DFT results

## CuCoNiO4 (Imma, orthorhombic), Cl replacing O (next to 1 Co, 1 Cu and 2 Ni), 1/16 substitution
GGA-PBEsol results
net spin magnetisation per cell: 0.960 μB
largest on-site spin moment: 0.430 μB

## Dion–Jacobson layered perovskite CsBiNb2O7, neutral Cs vacancy, periodic cell with 44 atoms
r2SCAN+D3(BJ) results
net spin magnetisation per cell: 1 μB
largest on-site spin moment: 0.180 μB

## Ga2S2Te (I41md, tetragonal), Bi replacing S, 1/16 substitution
r2SCAN+D3(BJ) results
net spin magnetisation per cell: 1 μB
largest on-site spin moment: 0.149 μB

## MgVO3 (Cmcm, orthorhombic), W replacing vanadium, 1/8 substitution
r²SCAN results
net spin magnetisation per cell: 7 μB
largest on-site spin moment: 0.866 μB

## In2S3 (R-3c), Ag substituting for In, 1 in 16
r²SCAN results
net spin magnetisation per cell: 2 μB
largest on-site spin moment: 0.377 μB

## MgZnSe2 (Pmc21, orthorhombic), As replacing Se (site 2 of 2), 1/16 substitution
mBEEF results
net spin magnetisation per cell: 1 μB
largest on-site spin moment: 0.326 μB

## zinc-blende HgSe (F-43m, cubic), Sn replacing Se, doped with 25% tin
r2SCAN+D3(BJ) results
remark: doubtful: the moment doesn't fit the electron count, so bands are partly filled on this k-mesh
net spin magnetisation per cell: 1.295 μB
largest on-site spin moment: 0.248 μB

## AmOCl (P4/nmm, tetragonal), neutral Cl vacancy, periodic cell with 24 atoms
HSE results
net spin magnetisation per cell: 49 μB
largest on-site spin moment: 5.493 μB

## congolite (Fe3B7O13Cl), neutral B vacancy (site 3 of 3), periodic cell with 48 atoms
r²SCAN results
net spin magnetisation per cell: 27 μB
largest on-site spin moment: 3.718 μB

## WVS4 (P-3m1, trigonal), Se replacing S (site 1 of 4), 1/24 substitution
HSE06+D3(BJ) results
net spin magnetisation per cell: 6.093 μB
largest on-site spin moment: 1.165 μB

## PbPoMnO6 (P312, trigonal), neutral native Pb interstitial, periodic cell with 27 atoms
r²SCAN results
net spin magnetisation per cell: 7 μB
largest on-site spin moment: 2.711 μB

## RbVOBr4 (C2, monoclinic), neutral O vacancy, periodic cell with 28 atoms
r2SCAN+D3(BJ)-ATM results
net spin magnetisation per cell: 2 μB

## W2STe3 (P-3m1), Nb substituting for W (next to 6 Te), 25% Nb
GGA-PBEsol results
remark: doubtful: the moment doesn't fit the electron count, so bands are partly filled on this k-mesh
net spin magnetisation per cell: 0.651 μB
largest on-site spin moment: 0.444 μB

## K2CaMgAs2 (P-4m2, tetragonal), Si replacing As, 1/8 substitution
MS0 results
net spin magnetisation per cell: 1 μB
largest on-site spin moment: 0.204 μB

## alpha-BeO, Ni replacing Be, 1/36 substitution
r²SCAN results
net spin magnetisation per cell: 2 μB
largest on-site spin moment: 1.555 μB

## AgP3O8 (C2/m, monoclinic), Cd replacing Ag, 1/4 substitution
r2SCAN+D3(BJ) results
remark: doubtful: it relaxed to a cell whose proportions differ from the given one's by over 8%
net spin magnetisation per cell: 1 μB
largest on-site spin moment: 0.330 μB

## scheelite-type HfGeO4, W replacing Ge, 1/4 substitution
r2SCAN+rVV10 results
net spin magnetisation per cell: 2 μB
largest on-site spin moment: 0.969 μB

## Cu2CrSe4, Bi substituting for Cu in a sheet, 1 in 8
r²SCAN results
net spin magnetisation per cell: 2 μB
largest on-site spin moment: 1.593 μB

## MgCdZn2Te4 (Pm, monoclinic), neutral Zn vacancy (site 1 of 2), periodic cell with 32 atoms
DD-r2SCANH results
remark: doubtful
net spin magnetisation per cell: 2 μB

## LaFeAl2O6 (R3), F substituting for O (site 1 of 2), 16.7% F
r²SCAN results
remark: not the ground state
net spin magnetisation per cell: 4 μB
largest on-site spin moment: 3.456 μB

## Ag3CuF8 (R-3m, rhombohedral), neutral native Ag interstitial, periodic cell with 24 atoms
r2SCAN+rVV10 results
net spin magnetisation per cell: 1 μB
largest on-site spin moment: 1.055 μB

## Mg2Al2Se5 (P-3m1), Sn substituting for Al, 1 in 8
rev-vdW-DF2 results
remark: doubtful: the moment doesn't fit the electron count, so bands are partly filled on this k-mesh
net spin magnetisation per cell: 0.556 μB
largest on-site spin moment: 0.112 μB

## Li2CaHfF8 (I-4, tetragonal), neutral H at an interstitial site, periodic cell with 24 atoms
LDA results
net spin magnetisation per cell: 1 μB

## CsLiHgSe2 (I-4m2, tetragonal), Co replacing Li, 1/5 substitution
PBEsol+SOC results
remark: doubtful: the moment doesn't fit the electron count, so bands are partly filled on this k-mesh
net spin magnetisation per cell: 2.708 μB
largest on-site spin moment: 2.100 μB
maximum absolute m_orb over all atomic sites: 0.264 μB